DFT results

Within r2SCANh, F6 Ni1 Zn1 (space group R-3, #148) is found to have a band gap by r2SCANh of 3.11 eV and an excess of the least direct gap over the band gap by r2SCANh of 0.00 eV.
Ni24 O30 V1 Zn5 (space group C2/m, #12) was studied in r2SCANh, where its band gap by r2SCANh equals 1.41 eV.